formula, space group, case, method, mean NN distance [Å], slab thickness between the outermost nuclei [Å], smallest interatomic separation [Å]
tetragonal La₂Ni₄P₃, I4̄m2, "(100) surface plane, thickness t = 5.9 Å", DFT-r2SCAN, 2.397, 4.197, 2.173